Calculated properties

At the r2SCAN+rVV10 level, hexagonal BN (boron nitride) [P6̄m2] (T/K = 600) shows a frequency below which phonons contribute 50% of κL in 100 nm grains of 587 cm⁻¹ and a frequency below which phonons contribute 90% of κL in 100 nm grains of 868 cm⁻¹.

At the DFT-r2SCAN level, tetragonal Ba₃Sc₂H₂O₅ [I4/mmm] shows a first moment of the normalized barium partial phonon density of states of 102 cm⁻¹, a first moment of the normalized scandium partial phonon density of states of 298 cm⁻¹, a first moment of the normalized oxygen partial phonon density of states of 358 cm⁻¹ and a first moment of the normalized hydrogen partial phonon density of states of 664 cm⁻¹.

At the DFT-r2SCAN level, Ag2MgSiS4 [I-4] shows a first moment of the normalized silver partial phonon density of states of 66 cm⁻¹, a first moment of the normalized magnesium partial phonon density of states of 254 cm⁻¹, a first moment of the normalized silicon partial phonon density of states of 385 cm⁻¹ and a first moment of the normalized sulfur partial phonon density of states of 258 cm⁻¹.

According to DFT-r2SCAN, CuGeO3 [P21/c] (at 300 K) has a phonon thermal conductivity in the a direction inside one 100 nm grain of 6.7 W/mK, a phonon thermal conductivity in the b direction inside one 100 nm grain of 7.3 W/mK and a phonon thermal conductivity in the c direction inside one 100 nm grain of 8.7 W/mK.

At the r2SCAN+SOC level, mobile electrons in monoclinic La₃Si₃Cl₂ [C2/m] (remark: The undoped crystal's own electrons and holes change the coefficient by 10 μV/K or more up to 10²¹ per cm³ at 300 K, up to 10²¹ at 600 K and up to 10²¹ at 900 K, and the second set's often at heavier doping and lower temperature too. Those values hang on the overlap, and on giving electrons and holes the same relaxation time. r2SCAN can close a real gap. HSE06 gives these bands no gap) shows a S at carrier concentration 1e+18 cm⁻³ and T = 900 K of -29 μV K⁻¹, a S at carrier concentration 1e+19 cm⁻³ and T = 900 K of -29 μV K⁻¹, a S at carrier concentration 1e+20 cm⁻³ and T = 900 K of -29 μV K⁻¹ and a S at carrier concentration 1e+21 cm⁻³ and T = 900 K of -26 μV K⁻¹.

At the DFT-r2SCAN level, orthorhombic La₂BiAsO₆ [Cmc2₁] (remark: has imaginary modes; without LO-TO splitting) shows a top zone-centre optical mode of 692 cm⁻¹.

At the DFT-r2SCAN level, rocksalt erbium arsenide shows a closest Er–As contact distance of 2.87 Å.

According to r2SCAN+rVV10, rhombohedral ordered BaSe₀.₇₅S₀.₂₅ [R3̄m] has a F_vib including zero-point energy at 50 K of 19 meV per atom, a F_vib including zero-point energy at 100 K of 12 meV per atom, a F_vib including zero-point energy at 200 K of -16 meV per atom, a F_vib including zero-point energy at 298 K of -56 meV per atom, a F_vib including zero-point energy at 600 K of -222 meV per atom and a F_vib including zero-point energy at 1000 K of -502 meV per atom.

At the r2SCAN+rVV10 level, β-cuprous aluminum chloride shows a root-mean-square displacement of copper atoms along a at 298 K of 0.191 Å, an rms vibrational amplitude of Cu in the b direction at 298 K of 0.197 Å, an rms thermal displacement of Cu atoms parallel to c at 298 K of 0.177 Å, a root-mean-square displacement of aluminum atoms along a at 298 K of 0.138 Å, an rms vibrational amplitude of Al in the b direction at 298 K of 0.149 Å and an rms thermal displacement of Al atoms parallel to c at 298 K of 0.132 Å.

According to HSE06+SOC, mobile electrons in hexagonal Sc₂O₂S (scandium oxysulfide) [P6₃/mmc] has a peak relaxation-time-normalized power factor at 300 K of 7.3 ×10¹⁰ W/(m K² s), a peak relaxation-time-normalized power factor at 600 K of 20 ×10¹⁰ W/(m K² s) and a peak relaxation-time-normalized power factor at 900 K of 34 ×10¹⁰ W/(m K² s).

At the DFT-r2SCAN level, cubic PuB₆ (plutonium hexaboride) [Pm3̄m] shows an averaged Pu self-IFC of 78 N/m and an averaged B self-IFC of 367 N/m.

According to DFT-r2SCAN, orthorhombic CuMnCrS₄ [Imma] (T/K = 300) has a frequency below which phonons contribute 50% of κL in 100 nm grains of 76 cm⁻¹ and a frequency below which phonons contribute 90% of κL in 100 nm grains of 178 cm⁻¹.